An O atom (neighbours Ga at 1.84 Å (which has 4 O), Zn at 1.95 Å (4 O), In at 2.12 Å (5 O)) in amorphous InGaZnO4 (cooled at 3 K/ps) (defect-free, quenched sample 7, 1 eV broadening, energy scale calibrated to ZnO's measured peak) was studied in r²SCAN with a full core hole (remark: not checked against measurements; a learned potential made the glass), where its peak cross-section of the O K-edge absorption (1st of 3 peaks) equals 0.87 Mb, its peak cross-section of the O K-edge absorption (2nd of 3 peaks) equals 0.89 Mb and its peak cross-section of the O K-edge absorption (3rd of 3 peaks) equals 0.38 Mb.